At the r2SCAN meta-GGA level, N on O's site next to Nb on Hf's site in monoclinic HfO2 (P21/c) shows a metastable (2+/3+) CTL above the VBM of 0.80 eV, a metastable (1+/2+) CTL above the VBM of 0.41 eV and a metastable (0/1+) CTL above the VBM of 0.49 eV. According to HSE06 hybrid DFT, C on O's site next to Cl on O's site in monoclinic ZrO2 (P21/c) (remark: the host may rearrange around C_O–Cl_O(+7); C_O–Cl_O(+7) may not be converged; a level of C_O–Cl_O may be missing) has a metastable (6+/7+) CTL above the VBM of 2.85 eV and a metastable (6+/7+) CTL below the CBM of 2.36 eV. According to HSE06 hybrid DFT, the complex formed by H at an interstitial site and Sr replacing Hf in hafnium zirconate (HfZrO$_4$) (Pc, no. 7) (ordered arrangement of the alloy atoms) has a metastable (1−/0) CTL above the VBM of 0.89 eV, a metastable (1−/0) CTL below the CBM of 4.69 eV, a metastable (3−/2−) CTL above the VBM of 2.48 eV and a metastable (3−/2−) CTL below the CBM of 3.10 eV.